DFT results

## Au$_2$Ge$_2$BiSb [No. 6], uniaxial strain ∥ [001]: +1%
DFT-r2SCAN results
remark: without LO-TO splitting
highest-frequency Γ mode without LO–TO splitting: 148 cm-1

## B$_2$Al$_2$PSb$_2$As [No. 5]
DFT-HSE06 results
lowest zone-centre optic mode frequency (negative when imaginary): 105.1 cm-1

## PtIrNi$_2$Al$_4$ [No. 25]
DFT-PBEsol results
remark: without LO-TO splitting
highest-frequency Γ mode without LO–TO splitting: 353 cm-1

## In$_5$GaAs$_6$ [No. 115]
DFT-PBEsol results
remark: without LO-TO splitting
highest-frequency Γ mode without LO–TO splitting: 241 cm-1

## CaMnF6 [R-3], -4.5% uniaxial strain along [0001], other dimensions held
DFT-HSE06 results
highest spin moment of any atom: 2.643 μ_B
strain-induced change in total energy: 4.100 meV atom⁻¹
uniaxial stress (tension positive): -1.836 GPa

## Ti$_3$W$_3$Ge$_2$Si [No. 189]
DFT-HSE06 results
average DOS within approximately ±0.2 eV of the Fermi level: 0.484 states/eV per atom

## NbMo$_2$C [No. 63]
PET-MAD-S 1.6 (machine-learned potential) results
volume: 13 Å³/atom

## PtAu$_5$ [No. 65], ε$_{biax}$ = -2.4% in the (100) plane
DFT-r2SCAN results
lattice parameter a: 4.326 Å
unit-cell parameter b: 11.79 Å
cell parameter along the c axis: 3.976 Å
theoretical density: 19.33 g/cm^3
mean nearest-neighbour distance: 2.785 Å
shortest Au–neighbor distance in the first coordination shell: 2.779 Å